DFT results

Compound & System & Method & Remark & log₁₀ of the net reaction rate per surface site (s⁻¹) at 250 °C, side reactions ignored & log₁₀ of the net reaction rate per surface site (s⁻¹) at 400 °C, side reactions ignored & log₁₀ of the net reaction rate per surface site (s⁻¹) at 550 °C, side reactions ignored \\
\hline
OH-terminated amorphous SiO$_2$ (4.1 OH nm⁻²) & reaction MoF6 → MoF5* + F* at a full inhibitor layer of acetylacetone (enol) (bound by Hacac → C5H7O2* + H*; 0.7 per nm²), 1.45 nm² slab cell, gas phase at 10 Pa & transition-state theory on optB88-vdW//r2SCAN+rVV10 & not checked against measurements; a product has no bond to the surface, and might desorb; from a constrained structure, not a true saddle; one patch of a glass that a learned potential made; the product can fall back, so it assumes a further step that takes 1 s; the slab has a lower form; with estimated vibrations & -2.4 & -3.9 & -5.4 \\